Calculated properties

CaPb3Ge2O8 (space group C2, monoclinic), uniaxial strain ∥ [010]: -1%; DD-r2SCANH; calculated lowest direct bandgap: 4.927 eV
TaTiCoIn (space group P4mm, tetragonal); r2SCAN (remark: doubtful: it includes the strain energy of another functional's geometry); ΔE_f: -0.14 eV/atom
Y3Tl (space group Pm-3m, cubic); LDA; V/N: 26.2 A^3/atom
Pb3Cd2S2Te3 (space group Cm, monoclinic); TM (remark: doubtful: it includes the strain energy of another functional's geometry); ΔE_f: -0.41 eV/atom
InGa5P3Sb3 (space group P3m1, trigonal); PET-OMat-S (machine-learned potential); bulk modulus B_0: 51 GPa
Zn2LaBiO6 (space group R-3, rhombohedral), shear strain of +5.4% between the [11-20] and [1-100] directions; HSE06 (remark: doubtful); hole conductivity effective mass (directional harmonic mean): 1.504 m_e
NbSn3S2Se6 (space group P3m1, trigonal); vdW-DF-cx; density of states N(E) averaged over approximately E_F ± 0.4 eV: 0.238 states/eV per atom
ordered Sn0.5Ge0.5Te (space group R-3m, rhombohedral); HSE06; calculated lowest direct bandgap: 0.300 eV